{"compound": "triclinic C11H14O3", "space_group": "P1", "method": "HSE06", "calculated lowest direct bandgap [eV]": 5.70, "bandgap calculated with spin–orbit coupling (SOC) [eV]": 5.67}